According to HSE06, a free-standing 2D crystal of Pb₂CaBr₆ (No. 12) (1L) has an ionization energy of 7.62 eV.